Calculated properties

formula  system  theory  Cl 3p character of the added electron's orbital in the dissociated anion [%]  Sn 5s character of the added electron's orbital in the dissociated anion [%]  Sn 5p character of the added electron's orbital in the dissociated anion [%]  RMS radius of the excess-electron orbital in the fragmented anion [Å]
gaseous SnCl4(NCMe)  name: (acetonitrile)tetrachlorotin  ωB97M-V//ωB97X-D3(BJ)  49  35  12  2.3